First-principles data

crystal  case  method  remark  energy of the transition state relative to the neutral dangling bond alone and H2O in the gas [eV]
In dangling-bond defect (two In–P back bonds, one In–O) in the interfacial region of Al2O3 on In-terminated InP(001)  0.4 Å into the InP from interface 2, the lower cation-terminated (001) face of InP against Al2O3, total charge 0, reaction: In• + H2O → In-OH + H  RPBE  one path at one site in one model; the released atom ends up bonded, not free; not checked against measurements  1.61